DFT results

With PBE0-D3(BJ)//ωB97X-D3(BJ), we obtain for the gas-phase dissociation Te(iPr) → Te + iPr (remark: not checked against measurements; a structure keeps a stray imaginary mode) a bond dissociation energy at 0 K of 2.06 eV.
Calculations on the gas-phase dissociation IrCp(CO)(OH2) → Ir(CO)(OH2) + Cp with PBE0-D3(BJ)//ωB97X-D3(BJ) (remark: not checked against measurements) yield a bond dissociation energy at 0 K of 2.85 eV.
With CCSD(T)//ωB97X-D3(BJ), we obtain for the gas-phase dissociation WOBr2 → WOBr + Br (remark: not checked against measurements; some of this molecule's thresholds have a large triples correction; a ground state's spin is unsure) a bond dissociation energy at 0 K of 3.97 eV.
Calculations on the gas-phase dissociation ZnCl(OtBu) → ZnCl + OtBu with ωB97M-V//ωB97X-D3(BJ) (remark: not checked against measurements) yield a bond dissociation energy at 0 K of 3.62 eV.
With ωB97M-V//ωB97X-D3(BJ), we obtain for the gas-phase dissociation Zn(OH)(Me-amd) → Zn(Me-amd) + OH (Me-amd: N,N'-dimethylacetamidinato) (remark: not checked against measurements) a bond dissociation energy at 0 K of 4.26 eV.
With r²SCAN-D4//ωB97X-D3(BJ), we obtain for the gas-phase dissociation SeMe(NCO) → Se(NCO) + CH3 (remark: not checked against measurements) a bond dissociation energy at 0 K of 2.40 eV.
Calculations on the dissociation of MoCl₂(CO)₂ into MoCl(CO)₂ and Cl in the gas phase with ωB97M-V//ωB97X-D3(BJ) (remark: not checked against measurements; a ground state's spin is unsure) yield a bond dissociation energy at 0 K of 3.99 eV.
Calculations on the gas-phase dissociation SiH(NHMe) → Si(NHMe) + H with PBE0-D3(BJ)//ωB97X-D3(BJ) (remark: not checked against measurements) yield a bond dissociation energy at 0 K of 3.05 eV.
Calculations on the dissociation of SiF(OH) into Si(OH) and F in the gas phase with CCSD(T)//ωB97X-D3(BJ) (remark: not checked against measurements) yield a bond dissociation energy at 0 K of 6.53 eV.
With r²SCAN-D4//ωB97X-D3(BJ), we obtain for the dissociation of SiF₂ClI into SiFClI and F in the gas phase (remark: not checked against measurements) a bond dissociation energy at 0 K of 6.43 eV.
With PBE0-D3(BJ)//ωB97X-D3(BJ), we obtain for the dissociation of SbF₅ into SbF₄ and F in the gas phase (remark: not checked against measurements) a bond dissociation energy at 0 K of 4.00 eV.
Calculations on the gas-phase dissociation GaMe2I → GaMe2 + I with ωB97M-V//ωB97X-D3(BJ) (remark: not checked against measurements) yield a bond dissociation energy at 0 K of 3.35 eV.
With PBE0-D3(BJ)//ωB97X-D3(BJ), we obtain for the dissociation of gaseous SeCl(NH₂) into SeCl and NH₂ (remark: not checked against measurements) a bond dissociation energy at 0 K of 2.58 eV.
With ωB97M-V//ωB97X-D3(BJ), we obtain for the dissociation of CrO₂(OH)₂ into CrO(OH)₂ and O in the gas phase (remark: not checked against measurements; unsure, as CCSD(T) disagrees; the double hybrid and the other functionals disagree) a bond dissociation energy at 0 K of 3.83 eV.
Calculations on the dissociation of SiH₂(PH₃) into SiH(PH₃) and H in the gas phase with r²SCAN-D4//ωB97X-D3(BJ) (remark: not checked against measurements) yield a bond dissociation energy at 0 K of 3.05 eV.
With PBE0-D3(BJ)//ωB97X-D3(BJ), we obtain for the gas-phase dissociation VOBr3 → VOBr2 + Br (remark: not checked against measurements) a bond dissociation energy at 0 K of 2.61 eV.
Calculations on the gas-phase dissociation VCp2 → VCp + Cp with ωB97M-V//ωB97X-D3(BJ) (remark: not checked against measurements) yield a bond dissociation energy at 0 K of 5.13 eV.
Calculations on the dissociation of CClBrI into CClBr and I in the gas phase with B2GP-PLYP-D3(BJ)//ωB97X-D3(BJ) (remark: not checked against measurements) yield a bond dissociation energy at 0 K of 1.76 eV.
With ωB97M-V//ωB97X-D3(BJ), we obtain for the gas-phase dissociation MoO(OH) → MoO + OH (remark: not checked against measurements) a bond dissociation energy at 0 K of 4.95 eV.
Calculations on the dissociation of LaCl₂ into LaCl and Cl in the gas phase with r²SCAN-D4//ωB97X-D3(BJ) (remark: not checked against measurements; a ground state's spin is unsure) yield a bond dissociation energy at 0 K of 5.21 eV.
Calculations on the dissociation of ClF₅ into ClF₄ and F in the gas phase with r²SCAN-D4//ωB97X-D3(BJ) (remark: not checked against measurements) yield a bond dissociation energy at 0 K of 1.72 eV.
Calculations on the dissociation of SiH₃(NiPr₂) into SiH₂(NiPr₂) and H in the gas phase with r²SCAN-D4//ωB97X-D3(BJ) (remark: not checked against measurements) yield a bond dissociation energy at 0 K of 3.56 eV.
Calculations on the dissociation of GaBr₂I into GaBrI and Br in the gas phase with PBE0-D3(BJ)//ωB97X-D3(BJ) (remark: not checked against measurements) yield a bond dissociation energy at 0 K of 3.41 eV.
Calculations on the dissociation of gaseous Ga(OAc) into Ga and OAc with PBE0-D3(BJ)//ωB97X-D3(BJ) (remark: not checked against measurements) yield a bond dissociation energy at 0 K of 4.52 eV.